compound & symmetry & system & functional & remark & Seebeck coefficient α for a doping density of 1e+18/cm³ at 300 K [μV K⁻¹] & Seebeck coefficient α for a doping density of 1e+19/cm³ at 300 K [μV K⁻¹] & Seebeck coefficient α for a doping density of 1e+20/cm³ at 300 K [μV K⁻¹] & Seebeck coefficient α for a doping density of 1e+21/cm³ at 300 K [μV K⁻¹] \\
\hline
As4Se8Si & #216 & holes & HSE06 + SOC & - & 561 & 365 & 189 & 56 \\
S2Sb2Se & #166 & holes & r²SCAN + SOC & The undoped crystal's own electrons and holes change the coefficient by 10 μV/K or more up to 10¹⁸ per cm³ at 600 K and up to 10¹⁹ at 900 K, and the second set's often at heavier doping and lower temperature too. Those values, of which some even have their sign reversed, hang on the gap, and on giving electrons and holes the same relaxation time. r2SCAN usually makes a gap too narrow. HSE06 gives these bands a gap of 0.76 eV & 599 & 402 & 215 & 75 \\